Computed values

Q: What does optB88-vdW give for thortveitite-type Sc2Ge2O7 (C2/m) (-1.5% biaxial strain in the (100) plane)?
A: The calculated direct gap Eg,dir is 4.302 eV.

Task: estimate the optB86b-vdW result for Mg4SnS4Te (R3m) (on the lattice of Cd4SnS4Te).
Answer: calculated direct gap Eg,dir 1.429 eV

Q: What does PBEsol give for Ruddlesden–Popper Sr3Ti2O7 (I4/mmm) (+0.8% biaxial strain in the (001) plane)?
A: The calculated direct gap Eg,dir is 2.148 eV.

Q: What does PBE0 give for InSc₂BN₄ (No. 6)?
A: The calculated direct gap Eg,dir is 2.865 eV.

Task: estimate the M05 result for MgKP (No. 129).
Answer: calculated direct gap Eg,dir 3.493 eV

Task: estimate the HSE06 result for MgSnF6 (Fm-3m).
Answer: calculated direct gap Eg,dir 7.559 eV

Q: What does v2-sregTM give for ordered In₀.₅Ga₀.₂₅Al₀.₂₅N (No. 156) (using the Sc₂GaAlN₄ cell parameters)?
A: The calculated direct gap Eg,dir is 0.782 eV.

Task: estimate the HSE06 result for Y₂MgGeN₄ (No. 121).
Answer: calculated direct gap Eg,dir 3.147 eV

Task: estimate the DD-r2SCANH+SOC result for Sn₂PbSrO₆ (No. 146) (+0.8% uniaxial deformation along [0001]).
Answer: calculated direct gap Eg,dir 4.600 eV

Q: What does HSE06 give for wurtzite CdO (-1% uniaxial deformation along [11̄00])?
A: The calculated direct gap Eg,dir is 0.865 eV.
Experimentally, unstrained CdO (Fm-3m) has a smallest direct gap of 2.2 eV.

Task: estimate the GW (G₀W₀@r2SCAN) result for RbRhTe2 (P-3m1).
Answer: calculated direct gap Eg,dir 1.498 eV

Q: What does HSE06 give for Hg₃PbS₄ (No. 121)?
A: The calculated direct gap Eg,dir is 2.099 eV.